Computed values

formula	symmetry	system	method	remark	substitution energy [eV]
CoNi3Si8 (cobalt nickel silicide)	Fmmm, No. 69	Sn_Si defect, 1 in 16	PET-OMAD-S (machine-learned potential)	-	1.40
La-Zn-Sn compound La2Zn5Sn	P2_1/m, No. 11	Ca_La defect (15-fold site), 1 in 8	HSE06	doubtful: it includes the strain energy of another functional's geometry	0.89
BaSrGe3 (barium strontium germanide)	C2/c, No. 15	Bi_Ge defect (site 2 of 3), 1 in 18	r²SCAN	-	-0.13
GeSi9C2	Pmm2, No. 25	P_Si defect (site 2 of 9), 1 in 36	r²SCAN	-	-0.21